Computed values

At the r2SCAN level, wollastonite-type calcium metagermanate shows a donor level depth EC − ED (hydrogenic model) of 152.9 meV, an effective donor Bohr radius aD of 6.42 Å and a total (electronic + ionic) dielectric constant ε0 for screening of a point charge of 7.7. At the r2SCAN level, ordered MgSiAs1.5P0.5 (C2, No. 5) shows a donor level depth EC − ED (hydrogenic model) of 43.5 meV, an effective donor Bohr radius aD of 15.5 Å and a total (electronic + ionic) dielectric constant ε0 for screening of a point charge of 10.7. At the r2SCAN level, ordered Hg0.5Cd0.25Zn0.25S (I-42m, No. 121) shows a donor level depth EC − ED (hydrogenic model) of 6.0 meV, an effective donor Bohr radius aD of 78.7 Å and a total (electronic + ionic) dielectric constant ε0 for screening of a point charge of 15.2. At the r2SCAN+rVV10 level, NaInSnSe4 (I-4, No. 82) shows a donor level depth EC − ED (hydrogenic model) of 64.0 meV, an effective donor Bohr radius aD of 13.7 Å and a total (electronic + ionic) dielectric constant ε0 for screening of a point charge of 8.3. According to r2SCAN, ordered Mg0.25Cd0.75S (Pmn21, No. 31) has a donor level depth EC − ED (hydrogenic model) of 46.7 meV, an effective donor Bohr radius aD of 18.9 Å and a total (electronic + ionic) dielectric constant ε0 for screening of a point charge of 8.2. At the r2SCAN+rVV10 level, Rb2TeSe4 (C2/m, No. 12) shows a donor level depth EC − ED (hydrogenic model) of 84.9 meV, an effective donor Bohr radius aD of 6.0 Å and a total (electronic + ionic) dielectric constant ε0 for screening of a point charge of 13.4. At the r2SCAN level, orthorhombic zinc germanium dinitride (Pna21, No. 33) shows a donor level depth EC − ED (hydrogenic model) of 28.5 meV, an effective donor Bohr radius aD of 25.0 Å and a total (electronic + ionic) dielectric constant ε0 for screening of a point charge of 10.1. At the r2SCAN+rVV10 level, lithium monoarsenide (P21/c, No. 14) shows a donor level depth EC − ED (hydrogenic model) of 21.5 meV, an effective donor Bohr radius aD of 16.9 Å and a total (electronic + ionic) dielectric constant ε0 for screening of a point charge of 19.3. At the r2SCAN level, Bi2Ge3O9 (P63/m, No. 176) shows a donor level depth EC − ED (hydrogenic model) of 160.6 meV, an effective donor Bohr radius aD of 4.4 Å and a total (electronic + ionic) dielectric constant ε0 for screening of a point charge of 10.7. At the r2SCAN+rVV10 level, Mg2CdSe3 (Cmc21, No. 36) shows a donor level depth EC − ED (hydrogenic model) of 53.2 meV, an effective donor Bohr radius aD of 18.1 Å and a total (electronic + ionic) dielectric constant ε0 for screening of a point charge of 7.5. According to r2SCAN, Na3La2(BO3)3 (Amm2) has a donor level depth EC − ED (hydrogenic model) of 103.94 meV, an effective donor Bohr radius aD of 6.3 Å and a total (electronic + ionic) dielectric constant ε0 for screening of a point charge of 11.9. According to r2SCAN, BaHo2O4 (Pnma) has a donor level depth EC − ED (hydrogenic model) of 45.1 meV, an effective donor Bohr radius aD of 8.8 Å and a total (electronic + ionic) dielectric constant ε0 for screening of a point charge of 17.8.